Simulation summary

With PBE, we obtain for trigonal InAl5Sb6 (P31m, no. 157) an E_form of -0.15 eV atom⁻¹.
With PET-MAD-S 1.6 (machine-learned potential), we obtain for orthorhombic ordered Cd0.5Zn0.5S0.5Se0.5 (Pmm2, no. 25) (+0.8% [001] uniaxial strain) a minimum optical phonon frequency ω_min at the Γ point (imaginary modes negative) of 62.24 cm-1.
With PBEsol, we obtain for ScTiO3 (R-3c) (on the lattice of ScYO3) a net magnetic moment μ of 0.20 μB/atom.
With HSE06, we obtain for a sheet of ZnH2O2 a theoretical bandgap energy of 3.87 eV.
Calculations on monoclinic Mg10GaBi (C2, no. 5) with vdW-DF-C09 (remark: doubtful: the k-mesh, or the interpolation on it, may be too coarse) yield a DOS within ~0.4 eV of EF of 0.416 states/eV per atom.
With PBE, we obtain for Li2NbSbO6 (R3) a cell volume per atom of 11.9 A^3/atom.
Calculations on Ba2CrO3F (P4/nmm) with PBE+U yield a cell volume per atom of 16.1 A^3/atom.
With r2SCAN, we obtain for rhombohedral Bi3GaO6 (R3, no. 146) a conduction-band effective mass of 1.28 m0.